Simulation summary

Formula; Symmetry; Method; Remark; Magnetic moment [μ_B/atom]
InVO3; P63mc; r²SCAN+U; the magnetic order is undecided; 0.40
TaSi2; I4/mmm; DFT-PBEsol; -; 0.00
Bi2Zn3O6; I-43m; DFT (r2SCAN); -; 0.00
AlHf6O9N3; R3; DFT (r2SCAN); -; 0.00
CaNa2Nb4O8; P-62m, #189; hybrid DFT (HSE06); -; 0.00
CeCuLaO4; P3m1, #156; r²SCAN+U; -; 0.00
K12Pr10Se3S20; P2; r²SCAN+rVV10; 4f moments left out; 0.00
FSbSe2Sn; C2/m, #12; HSE06+D3; -; 0.00
O6Pb2Sn; Pnnm, #58; hybrid DFT (HSE06); -; 0.00
AlPSi2; R3m, #160; DFT-PBEsol; -; 0.00
AgSn3; Pmmm, #47; DFT (r2SCAN); -; 0.00
Cu10Mn2S7; Cc, #9; DFT (r2SCAN); -; 0.00
Mg2Al2O5; P-3m1; DFT (r2SCAN); -; 0.00
BeCa2F2Si; P6_3/mmc, #194; DFT (r2SCAN); -; 0.00
AgTe; P-3m1, #164; r²SCAN+rVV10; -; 0.00
inverse perovskite LiSrH3; Pm-3m; r²SCAN+rVV10; -; 0.00